Compound  Symmetry  System  Functional  Remark  Result  experiment
Ti3CrPt12  P4/mmm  -  r²SCAN  -  crystal density 17.52 g/cc; E_hull (compound itself excluded from the hull) -3 meV/atom; cohesive energy per atom 6.15 eV atom⁻¹; D(EF) 0.52 per eV per atom  -
PtSi64  R-3m  hydrogen interstitial (H_{i})  r²SCAN  may include the filling of a band  binding energy for single-H insertion -0.80 eV  -
ZrAl  Fm-3m  spin polarisation off  r²SCAN  -  E_form 0.03 eV atom⁻¹  ZrAl (Cmcm): formation enthalpy -85 kJ/mol
Cs2Zn3S4  Ibam  -  r2SCAN+rVV10  -  bulk modulus K 36 GPa  -
MgGa2SiN4  I-42m  neutral nitrogen vacancy (VN), N-rich chemical potentials  r²SCAN  -  E_f 4.77 eV  -
MgZrO3  R-3  neutral Zr vacancy  r²SCAN  -  vacancy-induced change in total magnetic moment 0.00 μ_B  -
GeSi7  P-43m  -  r²SCAN  -  crystal density 2.74 g/cc; E_hull (compound itself excluded from the hull) 4 meV/atom; cohesive energy per atom 4.57 eV atom⁻¹  -
Ag2InBS4  I-4  -  r2SCAN+rVV10  -  E_form -0.45 eV atom⁻¹  -
1T-PdSe2  -  -  r²SCAN  -  modulus of elasticity in shear 24 GPa; Young's modulus 61 GPa  -
LiCa2Ge2  C2/m  -  r²SCAN  -  mean atomic volume 22.9 Å3/atom  -
CaSb2Te4  R-3m  neutral tellurium vacancy (VTe)  r2SCAN+rVV10  -  vacancy-induced change in total magnetic moment 0.00 μ_B  -
Ba2Ge2Se5  Pnma  -  r²SCAN  -  modulus of elasticity in shear 15 GPa; Young's modulus 38 GPa  -